{"formula": "orthorhombic Ti₆Nb₃NiPd₂", "sg": "Cmmm", "xc": "BLYP", "N(E) within ~0.4 eV of EF [states/eV per atom]": 1.061}
{"formula": "rhombohedral In₃GaAl₃P₇", "sg": "R3m", "xc": "DFT-r2SCAN", "reciprocal of the direction-averaged inverse hole effective mass [m_0]": 0.333}
{"formula": "hexagonal ScZrSnN", "sg": "P6₃mc", "xc": "DFT-PBEsol", "E_f [eV atom⁻¹]": -1.37}
{"formula": "Co2Ni4In2BC", "sg": "I4/mmm", "xc": "optB86b-vdW", "net magnetization [Bohr magnetons per atom]": 0.13}